Simulation summary

[HSE03] ZrPdAs (P31m), substitutional Al impurity at the As site (Al(As)) (next to 3 Pd and 6 Zr), 1 out of 9 (remark: doubtful: the average over energy may be far from the value at the Fermi level itself, and can even change the other way): near-Fermi-level density of states (DOS, window half-width ≈ 0.4 eV) = 0.516 states/eV per atom
[DFT (PBEsol)] La2AuAl7 (P4mm), substitutional Ga impurity at the Al site (Ga(Al)) (site 2 of 5), 1 out of 28: near-Fermi-level density of states (DOS, window half-width ≈ 0.4 eV) = 0.401 states/eV per atom
[GAM] Ti2GaN MAX phase: near-Fermi-level density of states (DOS, window half-width ≈ 0.4 eV) = 0.437 states/eV per atom
[hybrid DFT (HSE06)] Y5Ge3 (Fmmm): near-Fermi-level density of states (DOS, window half-width ≈ 0.4 eV) = 0.707 states/eV per atom
[HISS] Ti2VMo5 (I4/mmm), substitutional Ta impurity at the vanadium site (Ta(V)), 1 out of 4: near-Fermi-level density of states (DOS, window half-width ≈ 0.4 eV) = 0.860 states/eV per atom
[SCAN] Zr4GaC2P (P-6m2), Hf substituting for Zr (site 2 of 2), 25% Hf: near-Fermi-level density of states (DOS, window half-width ≈ 0.4 eV) = 0.352 states/eV per atom
[hybrid DFT (HSE06)] Pt2Au2Cu3 (P-1), neutral Pt antisite on the Au site (Pt(Au)), 28-site supercell: near-Fermi-level density of states (DOS, window half-width ≈ 0.4 eV) = 0.294 states/eV per atom
[optB86b-vdW] Sn2GeSi (P63mc), Bi substituting for Sn (next to 1 Ge and 3 Sn), 1 in 16: near-Fermi-level density of states (DOS, window half-width ≈ 0.4 eV) = 0.280 states/eV per atom
[r2SCAN+D3(BJ)] Y4PdGa12 (Im-3m), substitutional Sc impurity at the Y site (Sc(Y)), 12.5% Sc doping (remark: doubtful): near-Fermi-level density of states (DOS, window half-width ≈ 0.4 eV) = 0.229 states/eV per atom
[r2SCAN-L] WCr4 (I4/m), neutral W antisite on the Cr site (W(Cr)), 25-site supercell: near-Fermi-level density of states (DOS, window half-width ≈ 0.4 eV) = 0.736 states/eV per atom
[DFT (r2SCAN)] Sc6As5Te (C2/m), substitutional Ga impurity at the Sc site (Ga(Sc)) (site 2 of 2), 1 out of 18: near-Fermi-level density of states (DOS, window half-width ≈ 0.4 eV) = 0.230 states/eV per atom
[vdW-DF-C09] Ba2RuFeO6 (Fm-3m), substitutional Ir impurity at the Fe site (Ir(Fe)), 1 out of 4 (remark: not the ground state): near-Fermi-level density of states (DOS, window half-width ≈ 0.4 eV) = 0.488 states/eV per atom, spin polarization near the Fermi level = 30.61 %, total spin magnetic moment of the cell = 23.24 Bohr magnetons, maximum atom-resolved spin moment = 3.535 Bohr magnetons
[vdW-DF2] ω-Ta: near-Fermi-level density of states (DOS, window half-width ≈ 0.4 eV) = 1.023 states/eV per atom
[SOGGA11] MnNi14As (P4/mmm): near-Fermi-level density of states (DOS, window half-width ≈ 0.4 eV) = 1.532 states/eV per atom, spin polarization near the Fermi level = -28.46 %, maximum atom-resolved spin moment = 2.989 Bohr magnetons
[r2SCAN+D3(BJ)] HfZrPtTe6 (P3m1), neutral missing Te atom (v(Te)) (site 4 of 6), 36-site supercell: near-Fermi-level density of states (DOS, window half-width ≈ 0.4 eV) = 0.301 states/eV per atom
[DFT (PBEsol)] Ru2CoAl3 (Fmmm), Ga substituting for Al (next to 2 Co and 6 Ru), 1 in 12: near-Fermi-level density of states (DOS, window half-width ≈ 0.4 eV) = 0.690 states/eV per atom